DFT results

[r2SCAN+rVV10] CsGeH₃ (011̄2) surface [R3m]: surface energy γ = 0.22 J/m2
[r²SCAN] Rh3Sn2Bi [P-62m], (0001) surface, another cut: surface energy γ = 0.65 J/m2
[GGA-PBEsol] NdNi₂Si₂ (103) surface [I4/mmm], nonmagnetic calculation: surface energy γ = 1.57 J/m2
[r²SCAN] MgTiN2 [Pnma], (010) surface: surface energy γ = 0.99 J/m2
[r2SCAN+U] MgVO2 [P4/mmm], (111) surface (remark: may be polar): surface energy γ = 1.46 J/m2
[r²SCAN] ScZrPd₆ (111) surface [Fm3̄m]: surface energy γ = 1.81 J/m2
[r²SCAN] CsZn₂Sb₂ (001) surface [I4/mmm]: surface energy γ = 0.26 J/m2
[r²SCAN] Sc₂Tc₃Ru (101̄0) surface [P6₃/mmc]: surface energy γ = 2.25 J/m2
[r²SCAN] Sc₃CoRu₃In (404̄1) surface [R3̄m]: surface energy γ = 2.06 J/m2
[r2SCAN+U] LiNbO3-type FeInO₃ (101̄4) surface: surface energy γ = 1.46 J/m2
[r2SCAN+rVV10] HfNb₅ (0001) surface [P3̄m1]: surface energy γ = 2.57 J/m2
[r2SCAN+rVV10] K₃C₄S (0001) surface [P3m1]: surface energy γ = 0.16 J/m2
[r2SCAN+rVV10] NaSc3S4 [P63mc], (0001) surface: surface energy γ = 0.81 J/m2
[r²SCAN] mercury(I) molybdate (011) surface [P2₁/c]: surface energy γ = 0.23 J/m2
[r²SCAN] BC₂P (100) surface [Pna2₁]: surface energy γ = 2.38 J/m2
[r²SCAN] Pd2P2O7 [C2/c], (001) surface: surface energy γ = 0.69 J/m2